Simulation summary

Crystal & Space group & Case & Functional & Remark & Result \\
\hline
Y$_3$Sc$_2$AlN$_6$ & No. 12 & - & DFT-r2SCAN & doubtful & mean electron mass 0.28 electron masses \\
indium gallium aluminum nitride InGaAl3N5 & R3m & +1.5% biaxial strain in the (0001) plane & DFT-r2SCAN & - & lattice constant a 3.237 Å; lattice constant c 39.23 Å; density 4.694 g/cm³; mean distance to the nearest neighbour 1.920 Å; shortest distance from Ga to its first shell of neighbours 1.959 Å; longest distance from Ga to its first shell of neighbours 1.981 Å \\
TaIrCu & No. 44 & - & DFT-PBEsol & - & Poisson's ratio (Hill average) 0.330; longitudinal speed of sound in a polycrystal 4.820 km/s; transverse speed of sound in a polycrystal 2.428 km/s; elastic Debye temperature 333.6 K \\
TaGeAs & No. 153 & - & DFT-HSE06 & - & calculated band gap 0.0 eV \\
Hf3AgAu2Zn6 & Immm & - & PET-OMat-S (machine-learned potential) & - & transverse speed of sound in a polycrystal 1.624 km/s; elastic Debye temperature 213.2 K \\
Ti$_6$HfAl & No. 187 & +1% (0001) biaxial strain, out-of-plane dimension fixed & mBEEF & - & calculated band gap 0.0 eV \\
HfFeIrIn & No. 216 & - & revTPSS & - & volume 16 Å³ per atom \\
TaRuIrCu & Pmmm & - & HISS+SOC & - & calculated band gap 0.0 eV \\